Simulation summary

| crystal | system | method | remark | result |
|---|---|---|---|---|
| oxygen interstitial near the heterointerface of an amorphous HfO2 film on amorphous InGaZn4O7 | 1.9 Å into the amorphous HfO2 from interface 1, bonded to 2 Hf + 1 O at charge +2, bonded to 4 Hf at charge -2 | TASK | one site in one model; a metastable level in HSE06; the glass itself may hold the carrier; the same calculation in HSE06 missed its lab check | -1/-2 trap level above the valence band edge of amorphous InGaZn4O7 0.46 eV |
| V_O–N complex near the a-Al2O3/a-InGaZn4O7 interface | 2.2 Å into the amorphous InGaZn4O7 from interface 1 | HISS | one site in one model; a metastable level in HSE06; the same calculation in HSE06 missed its lab check | +1/0 trap level above the valence band edge of amorphous InGaZn4O7 1.13 eV |